Simulation summary

According to MS1, ScCa$_{3}$NSb$_{2}$ (Immm) has an E$_{f}$ of -1.19 eV atom⁻¹.

According to HSE06, W$_{2}$Ta (P6$_{3}$/mmc) has an E$_{f}$ of 0.08 eV atom⁻¹.

According to PBEsol, In$_{5}$AuSc (P4/mmm) has an E$_{f}$ of -0.24 eV atom⁻¹.

According to HSE06, Pb$_{3}$CdSe$_{4}$ (I$\bar{4}$2m) has an E$_{f}$ of -0.46 eV atom⁻¹.

According to HSE06, ZnPt$_{4}$Hf$_{2}$Mg (R$\bar{3}$m) (remark: doubtful: it includes the strain energy of another functional's geometry) has an E$_{f}$ of -1.05 eV atom⁻¹.

At the r2SCAN level, RhCoFe$_{4}$ (F$\bar{4}$3m) shows an E$_{f}$ of 0.11 eV atom⁻¹.

According to r2SCAN, In$_{2}$Ge$_{2}$Te$_{7}$ (Fd$\bar{3}$m) has an E$_{f}$ of 0.14 eV atom⁻¹.

According to LDA, Fe3Pt2PdNi6 (Pmm2) (remark: doubtful: it includes the strain energy of another functional's geometry) has an E$_{f}$ of -0.08 eV atom⁻¹.

At the PBEsol level, Ni$_{4}$Cu$_{4}$Ru (I4/mmm) shows an E$_{f}$ of 0.14 eV atom⁻¹.

At the WC level, Mo3AsP2 (R32) (R32 order with 42% unlike pairs) (remark: doubtful: it includes the strain energy of another functional's geometry) shows an E$_{f}$ of -0.55 eV atom⁻¹.

At the r2SCAN+D4 level, ordered SiS$_{1.5}$Se$_{0.5}$ (P1) (P1 order) (remark: doubtful: it includes the strain energy of another functional's geometry) shows an E$_{f}$ of -0.73 eV atom⁻¹.

At the PBEsol level, Ir$_{2}$Ru$_{4}$Nb$_{3}$Hf$_{3}$ (P4/mmm) shows an E$_{f}$ of -0.46 eV atom⁻¹.

At the vdW-DF-cx level, ScSeF (C2/m) shows an E$_{f}$ of -2.76 eV atom⁻¹.

According to HSE06, Zn$_{4}$CuAg (C2/m) (remark: doubtful: it includes the strain energy of another functional's geometry) has an E$_{f}$ of -0.04 eV atom⁻¹.

According to r2SCAN, TiPdSi (Pnma) has an E$_{f}$ of -0.88 eV atom⁻¹.

At the PET-OMat-S (machine-learned potential) level, AuRu$_{2}$Co (P4/mmm) shows an E$_{f}$ of 0.34 eV atom⁻¹.

According to PBEsol, NaCa3Ta2O9 (P-3m1) has an E$_{f}$ of -2.62 eV atom⁻¹.

According to HSE06, NiTiHf (Pnma) has an E$_{f}$ of -0.32 eV atom⁻¹.

According to HSE06, WHf$_{2}$C$_{2}$N (Imm2) has an E$_{f}$ of -0.86 eV atom⁻¹.

At the optB88-vdW level, TiZrSe2Te2 (C2/m) shows an E$_{f}$ of -1.11 eV atom⁻¹.

At the PBEsol level, BaNaSeF (P4/nmm) shows an E$_{f}$ of -2.37 eV atom⁻¹.

At the PET-OMat-S (machine-learned potential) level, Ni$_{3}$RuSiGe (P$\bar{6}$m2) shows an E$_{f}$ of -0.24 eV atom⁻¹.

According to r2SCAN+SOC, Ir$_{5}$Lu$_{2}$B$_{4}$ (Fmmm) has an E$_{f}$ of -0.77 eV atom⁻¹.

At the LDA level, NiPtCo$_{2}$ (Pmmm) shows an E$_{f}$ of -0.01 eV atom⁻¹.

At the LDA level, RuBa$_{2}$LiO$_{6}$ (Fm$\bar{3}$m) shows an E$_{f}$ of -2.34 eV atom⁻¹.

At the SevenNet-0 (machine-learned potential) level, IrSbP (P2$_{1}$/c) shows an E$_{f}$ of -0.51 eV atom⁻¹.

At the MACE-MPA-0 (machine-learned potential) level, V$_{5}$Hf (Cmmm) shows an E$_{f}$ of 0.12 eV atom⁻¹.

At the MACE-MPA-0 (machine-learned potential) level, Zn$_{7}$PbO$_{8}$ (P3m1) shows an E$_{f}$ of -1.46 eV atom⁻¹.

According to PET-OMat-S (machine-learned potential), Cu$_{21}$Ir$_{2}$Ni (P2/m) has an E$_{f}$ of 0.04 eV atom⁻¹.

At the vdW-DF-cx level, SnMg$_{4}$O$_{5}$ (I4) (remark: doubtful: it includes the strain energy of another functional's geometry) shows an E$_{f}$ of -2.42 eV atom⁻¹.

At the rev-vdW-DF2 level, Sn$_{2}$CuPt$_{2}$MnTi$_{2}$ (P$\bar{4}$m2) shows an E$_{f}$ of -0.41 eV atom⁻¹.

At the r2SCAN level, Sc4BSb2 (I4/mmm) shows an E$_{f}$ of -0.89 eV atom⁻¹.